Compound & Space group & Theory & Remark & ΔE_mix vs. Immm LaSe2 and Immm LaS2 [meV/atom] \\
\hline
La2Se3S & Imm2 & LDA & doubtful: it includes the strain energy of another functional's geometry & 28.36 \\